DFT results

PET-OMat corrected by r2SCAN, by classical dynamics gives rhombohedral Na3TbCl6 [R-3, rhombohedral] (element: Na, temperature: 600, vacancies: 2) (remark: an upper limit) a base-10 logarithm of the sodium tracer diffusivity D* (or its upper bound) at 600 K and 2% vacancies on the Na sublattice, by MD using a DFT-corrected machine-learning potential of -6.65 cm²/s and a log σ<sub>ion</sub> (or upper bound) for Na from DFT-corrected MLIP MD at T = 600 K and 2% Na-site vacancy concentration of -1.80 S/cm.

PET-OMat corrected by r2SCAN+rVV10, by classical dynamics predicts that monoclinic Na<sub>3</sub>Sm<sub>2</sub>Er<sub>3</sub>Cl<sub>18</sub> [Pm, no. 6] (element: Na, temperature: 600, vacancies: 2) (remark: an upper limit) has a base-10 logarithm of the sodium tracer diffusivity D* (or its upper bound) at 600 K and 2% vacancies on the Na sublattice, by MD using a DFT-corrected machine-learning potential of -5.10 cm²/s and a log₁₀ of the 600 K Na ionic conductivity σ (Na vacancy fraction 2%, may be an upper limit) of -0.93 log₁₀ of S/cm.

PET-MAD corrected by r2SCAN, by classical dynamics gives cubic Na<sub>2</sub>WO<sub>4</sub> (element: Na, temperature: 600, vacancies: 2) (remark: an upper limit) a base-10 logarithm of the sodium tracer diffusivity D* (or its upper bound) at 600 K and 2% vacancies on the Na sublattice, by MD using a DFT-corrected machine-learning potential of -7.34 cm²/s and a log₁₀ of the 600 K Na ionic conductivity σ (Na vacancy fraction 2%, may be an upper limit) of -2.47 log₁₀ of S/cm.

PET-MAD corrected by r2SCAN, by classical dynamics predicts that monoclinic KNaTiO<sub>3</sub> [C2/c, no. 15] (element: Na, temperature: 600, vacancies: 2) (remark: an upper limit) has a base-10 logarithm of the sodium tracer diffusivity D* (or its upper bound) at 600 K and 2% vacancies on the Na sublattice, by MD using a DFT-corrected machine-learning potential of -7.86 cm²/s and a log₁₀ of the 600 K Na ionic conductivity σ (Na vacancy fraction 2%, may be an upper limit) of -3.32 log₁₀ of S/cm.

PET-MAD corrected by r2SCAN+rVV10, by classical dynamics gives orthorhombic Na<sub>3</sub>YBr<sub>6</sub> [Fddd, no. 70] (element: Na, temperature: 600, vacancies: 2) a base-10 logarithm of the sodium tracer diffusivity D* (or its upper bound) at 600 K and 2% vacancies on the Na sublattice, by MD using a DFT-corrected machine-learning potential of -5.75 cm²/s, a log₁₀ of the 600 K Na ionic conductivity σ (Na vacancy fraction 2%, may be an upper limit) of -1.07 log₁₀ of S/cm and an activation energy for Na diffusion with 2% Na vacancies from MD with a DFT-corrected potential of 0.47 eV.

PET-MAD corrected by r2SCAN+rVV10, by classical dynamics gives rhombohedral Na<sub>2</sub>Sn(OH)<sub>6</sub> [R-3, no. 148] (remark: an upper limit) a base-10 logarithm of the sodium tracer diffusivity D* (or its upper bound) at 600 K and 2% vacancies on the Na sublattice, by MD using a DFT-corrected machine-learning potential of -7.36 cm²/s and a log₁₀ of the 600 K Na ionic conductivity σ (Na vacancy fraction 2%, may be an upper limit) of -2.75 log₁₀ of S/cm.

PET-MAD corrected by r2SCAN, by classical dynamics gives orthorhombic NaAl<sub>2</sub>F<sub>7</sub> [Imma, no. 74] (element: Na, temperature: 600, vacancies: 2) (remark: perhaps an upper limit) a base-10 logarithm of the sodium tracer diffusivity D* (or its upper bound) at 600 K and 2% vacancies on the Na sublattice, by MD using a DFT-corrected machine-learning potential of -7.14 cm²/s.

PET-MAD corrected by r2SCAN, by classical dynamics gives Na2SnTeO6 [P6322] (element: Na, temperature: 600, vacancies: 2) a base-10 logarithm of the sodium tracer diffusivity D* (or its upper bound) at 600 K and 2% vacancies on the Na sublattice, by MD using a DFT-corrected machine-learning potential of -5.75 cm²/s, a log σ<sub>ion</sub> (or upper bound) for Na from DFT-corrected MLIP MD at T = 600 K and 2% Na-site vacancy concentration of -0.77 S/cm and an activation energy for Na diffusion with 2% Na vacancies from MD with a DFT-corrected potential of 0.02 eV.

PET-MAD corrected by r2SCAN, by classical dynamics predicts that tetragonal K<sub>2</sub>Na<sub>2</sub>Mg<sub>3</sub>H<sub>10</sub> [I4/mmm, no. 139] (element: Na, temperature: 600, vacancies: 2) (remark: an upper limit) has a base-10 logarithm of the sodium tracer diffusivity D* (or its upper bound) at 600 K and 2% vacancies on the Na sublattice, by MD using a DFT-corrected machine-learning potential of -5.82 cm²/s and a log₁₀ of the 600 K Na ionic conductivity σ (Na vacancy fraction 2%, may be an upper limit) of -1.40 log₁₀ of S/cm.

PET-OMat corrected by r2SCAN+rVV10, by classical dynamics predicts that Na3ErCl6 [P21/c] has a base-10 logarithm of the sodium tracer diffusivity D* (or its upper bound) at 600 K and 2% vacancies on the Na sublattice, by MD using a DFT-corrected machine-learning potential of -7.06 cm²/s and a log₁₀ of the 600 K Na ionic conductivity σ (Na vacancy fraction 2%, may be an upper limit) of -2.37 log₁₀ of S/cm.

PET-MAD corrected by r2SCAN, by classical dynamics predicts that NaLaTiO4 [P4/nmm] (element: Na, temperature: 600, vacancies: 2) (remark: an upper limit) has a base-10 logarithm of the sodium tracer diffusivity D* (or its upper bound) at 600 K and 2% vacancies on the Na sublattice, by MD using a DFT-corrected machine-learning potential of -7.43 cm²/s and a log₁₀ of the 600 K Na ionic conductivity σ (Na vacancy fraction 2%, may be an upper limit) of -2.93 log₁₀ of S/cm.

PET-MAD corrected by r2SCAN+rVV10, by classical dynamics gives trigonal Na<sub>3</sub>YCl<sub>6</sub> [P-31c, no. 163] (element: Na, temperature: 600, vacancies: 2) (remark: an upper limit) a base-10 logarithm of the sodium tracer diffusivity D* (or its upper bound) at 600 K and 2% vacancies on the Na sublattice, by MD using a DFT-corrected machine-learning potential of -5.94 cm²/s and a log₁₀ of the 600 K Na ionic conductivity σ (Na vacancy fraction 2%, may be an upper limit) of -0.64 log₁₀ of S/cm.

PET-OMat corrected by r2SCAN, by classical dynamics predicts that triclinic Na<sub>7</sub>Dy<sub>3</sub>Cl<sub>16</sub> [P-1, no. 2] (element: Na, temperature: 600, vacancies: 2) has a base-10 logarithm of the sodium tracer diffusivity D* (or its upper bound) at 600 K and 2% vacancies on the Na sublattice, by MD using a DFT-corrected machine-learning potential of -5.27 cm²/s, a log σ<sub>ion</sub> (or upper bound) for Na from DFT-corrected MLIP MD at T = 600 K and 2% Na-site vacancy concentration of -0.47 S/cm and an activation energy for Na diffusion with 2% Na vacancies from MD with a DFT-corrected potential of 0.45 eV.